Simulation summary

potassium indium bromide (K4InBr5) in I4/m / HSE06 hybrid DFT / formation enthalpy: -1.7 eV per atom